Calculations on the gas-phase reaction GaH2(NCO) → GaH + HNCO with ωB97M(2)//PBE0-D3(BJ) (remark: not checked against measurements) yield a ΔH_rxn at 298 K of 152.1 kJ mol⁻¹. With r2SCAN-D4//ωB97X-D3(BJ), we obtain for the vapor-phase conversion of Co(CO)2(NO) into CoH(CH3O)(CO)2(NO) via CH3OH oxidative addition (remark: the same calculation in ωB97M-V missed its lab check on transition metals' reaction enthalpies; spin-contaminated; a species has a lower, rearranged form; the path may end in a higher isomer of the product) a Δ_rH(298 K) of 71.7 kJ mol⁻¹.